crystal, symmetry, system, method, result
NiCaBr6, "R-3, rhombohedral", -, r2SCAN, elastic constant C33 49.50 GPa; elastic constant C44 14.39 GPa; Poisson's ratio (Hill average) 0.322; transverse speed of sound in a polycrystal 1.595 km/s; elastic Debye temperature 175.8 K
BaSrPCl, R3m, -, PBEsol, elastic constant C33 42.32 GPa; elastic constant C44 19.12 GPa; Poisson's ratio (Hill average) 0.261; longitudinal speed of sound in a polycrystal 3.839 km/s; transverse speed of sound in a polycrystal 2.185 km/s; elastic Debye temperature 229.1 K
Zn4O3Se, "I-42m, tetragonal", using the Zn4O3S cell parameters, PBEsol, elastic constant C33 151.2 GPa; elastic constant C44 47.38 GPa; Poisson's ratio (Hill average) 0.396; longitudinal speed of sound in a polycrystal 5.466 km/s; transverse speed of sound in a polycrystal 2.272 km/s; elastic Debye temperature 322.2 K
PbCs2Cl5Br, "I4mm, tetragonal", -, r2SCAN, elastic constant C33 17.41 GPa; elastic constant C44 8.20 GPa; Poisson's ratio (Hill average) 0.271; longitudinal speed of sound in a polycrystal 2.245 km/s; transverse speed of sound in a polycrystal 1.258 km/s; elastic Debye temperature 129.3 K